DFT results

compound  symmetry  case  theory  result
Ir3Mg  Imm2, #44  biaxially strained by -1.5% in the (001) plane  MS-B86bl  density of electronic states g(E) within roughly 0.2 eV on either side of the Fermi level 0.444 states/eV per atom; avg. Fermi velocity v_F 5.675 10⁵ m/s; elastic strain energy 11.18 meV per atom; avg. in-plane stress (+ = tension) -8.627 GPa
CuGePt2  Cmmm, #65  -  DFT (PBEsol)  density of electronic states g(E) within roughly 0.2 eV on either side of the Fermi level 0.458 states/eV per atom; avg. Fermi velocity v_F 5.048 10⁵ m/s; Hill shear modulus 38.56 GPa; Hill Young's modulus E_H 108.9 GPa; Drude plasma energy ħω_p averaged over directions 5.282 eV; (ρλ)_avg over directions 11.27 10⁻¹⁶ Ω m²
Ag2ScY  P4/mmm, #123  -  HSEsol  density of electronic states g(E) within roughly 0.2 eV on either side of the Fermi level 0.553 states/eV per atom; avg. Fermi velocity v_F 5.767 10⁵ m/s
PtRh3  I4/mmm, #139  -  WC  density of electronic states g(E) within roughly 0.2 eV on either side of the Fermi level 1.499 states/eV per atom; avg. Fermi velocity v_F 4.023 10⁵ m/s